Calculated properties

## aqueous-phase [TaO(C3H2O4)(OH)2(H2O)]−, distorted octahedral, singlet, ligand bound by 2 carboxyl O; ligand, in any protonation state: malonate
B3LYP-D4/C-PCM with no outer waters results
distance from the Ta center to the coordinated carboxyl oxygen: 2.104 Å
d(Ta–O_oxo): 1.764 Å
Ta–OH distance: 1.966 Å
Ta–O_w bond distance: 2.427 Å

## [Ta(C7H5O2)(OH)4(H2O)] dissolved in water, distorted octahedral, singlet, ligand bound by 1 carboxyl O; ligand, in any protonation state: benzoate
B3LYP-D4/C-PCM with no outer waters results
distance from the Ta center to the coordinated carboxyl oxygen: 2.096 Å
minimum tantalum–oxygen bond length to an OH ligand: 1.921 Å
Ta–OH bond length (max): 1.949 Å
Ta–O_w bond distance: 2.273 Å